compound	symmetry	method	volume [Å³ per atom]
VCo4Si5	P3m1, trigonal	MACE-MPA-0 (machine-learned potential)	13.1